According to hybrid DFT (HSE06), ordered ZrNbSn$_{0.5}$Ge$_{0.5}$ (space group #63) (remark: doubtful: the cell and its end members may not have kept one structure) has an alloy formation enthalpy from the I4/mmm parent compounds ZrNbSn and ZrNbGe of 35.29 meV/atom.